DFT results

## rhombohedral ordered Ge$_{0.25}$Si$_{0.75}$ in R3m, (11-20) face, hydrogen-terminated film, 7.8 Å thick
HSE06 hybrid DFT results
computed E$_{gap}$: 1.87 eV